DFT results

Within r2SCAN, a periodically ordered alloy containing 1 Ir_Ru per 16 Ru lattice sites in ruthenium (space group No. 194) (neutral Ru15Ir cell of symmetry P-6m2, in tension along [0001], other stresses relaxed) is found to have a lateral strain ε_lat normal to the plane containing the load axis and [2-1-10] at 11% longitudinal tensile strain of -1.9 %, a lateral strain ε_lat normal to the plane containing the load axis and [2-1-10] at 12.5% longitudinal tensile strain of -2.1 % and a lateral strain ε_lat normal to the plane containing the load axis and [2-1-10] at 15% longitudinal tensile strain of -2.6 %.
Within r2SCAN, a periodically ordered alloy containing 1 S_Mo per 16 Mo lattice sites in molybdenum (space group No. 229) (neutral Mo15S cell of symmetry P4mm, in tension along [100], other stresses relaxed) (remark: the cell distorts with no load, and only one orientation of that was followed) is found to have a lateral strain ε_lat normal to the plane containing the load axis and [010] at 15% longitudinal tensile strain of -3.5 %, a lateral strain ε_lat normal to the plane containing the load axis and [010] at 17.5% longitudinal tensile strain of -4.1 % and a lateral strain ε_lat normal to the plane containing the load axis and [010] at 20% longitudinal tensile strain of -4.9 %.
An ordered alloy with Rh on 1 of 16 Cu sites in Cu (space group Fm-3m) (neutral Cu15Rh cell of symmetry Im-3m, in tension along [110], other stresses relaxed) was studied in r2SCAN, where its transverse strain along [001] at 1% tensile strain equals -0.8 %, its transverse strain along [001] at 2.5% tensile strain equals -2.1 %, its transverse strain along [001] at 5% tensile strain equals -4.4 %, its transverse strain along [001] at 6.2% tensile strain equals -5.7 %, its transverse strain along [001] at 7.5% tensile strain equals -7.1 % and its transverse strain along [001] at 8.8% tensile strain equals -8.6 %.
aluminum arsenide (space group No. 216) (in compression along [110], other stresses relaxed) was studied in r2SCAN, where its transverse strain perpendicular to the loading direction and to [001] at 0.8% compressive strain equals 0.0 %, its transverse strain perpendicular to the loading direction and to [001] at 2% compressive strain equals 0.0 %, its transverse strain perpendicular to the loading direction and to [001] at 4% compressive strain equals 0.1 %, its transverse strain perpendicular to the loading direction and to [001] at 6% compressive strain equals 0.1 %, its transverse strain perpendicular to the loading direction and to [001] at 8% compressive strain equals 0.2 % and its transverse strain perpendicular to the loading direction and to [001] at 10% compressive strain equals 0.3 %.
A periodically ordered alloy containing 1 S_N per 8 N lattice sites in titanium nitride (space group No. 225) (neutral Ti8N7S cell of symmetry Fm-3m, in tension along [100], other stresses relaxed) was studied in r2SCAN, where its lateral strain ε_lat normal to the plane containing the load axis and [010] at 1% longitudinal tensile strain equals -0.2 %, its lateral strain ε_lat normal to the plane containing the load axis and [010] at 2.5% longitudinal tensile strain equals -0.4 %, its lateral strain ε_lat normal to the plane containing the load axis and [010] at 5% longitudinal tensile strain equals -0.7 %, its lateral strain ε_lat normal to the plane containing the load axis and [010] at 7.5% longitudinal tensile strain equals -1.1 %, its lateral strain ε_lat normal to the plane containing the load axis and [010] at 10% longitudinal tensile strain equals -1.5 % and its lateral strain ε_lat normal to the plane containing the load axis and [010] at 12.5% longitudinal tensile strain equals -1.8 %.
gallium antimonide (space group No. 216) (in compression along [111], other stresses relaxed) was studied in r2SCAN, where its transverse strain ε_[1-10] under an applied compressive strain of 12% equals 3.2 % and its transverse strain ε_[1-10] under an applied compressive strain of 14% equals 3.8 %.